compound, symmetry, method, result
CaMg5Se6, P31m, PET-MAD-S 1.6 (machine-learned potential), formation energy -1.56 eV per atom
monoclinic C1 Cl1 O2 Pb1, "C2/m, no. 12", DD-RSH-CAM, calculated largest spacing between adjacent energy levels near the Fermi level 5.633 eV; calculated occupied-unoccupied gap 5.633 eV